Calculated properties

## bare Rh(111), ordered monolayer of the alcohol C10H5F17O (R-OH → RO* + ½ H2, R = 1H,1H,2H,2H-perfluorodecyl), 3.22 molecules per nm², 2 per cell
rev-vdW-DF2 results
number of gauche dihedrals in the tail chains: 0 per cell
average number of bonds to the surface: 2.5 per molecule
mean d(O_mol–Rh_surf): 2.13 Å